Calculated properties

Cu (111), bare, reaction Hf(MeCp)2Me2 → Hf(MeCp)Me2* + MeCp* (Hf(MeCp)2Me2 = dimethylbis(methylcyclopentadienyl)hafnium), 1.48 nm² cell
functional: r2SCAN+rVV10
remark: the saddle may be that of another motion
smallest of the 5 scissile hafnium–carbon bond distances at the transition state: 2.45 Å
longest hafnium–carbon distance in the transition state among the 5 such bonds broken in the reaction: 4.51 Å
lower limit on the imaginary-mode wavenumber at the TS: 24 cm^-1